First-principles data

With PBEsol, we obtain for Mn4AuZn3 in P4/mmm (+0.5% uniaxial strain along [100]) a magnetic moment of 1.74 μB/atom.
Calculations on ZrHfO$_{3}$Te in Pmm2 with r²SCAN yield a volume of 18.3 Å³/atom.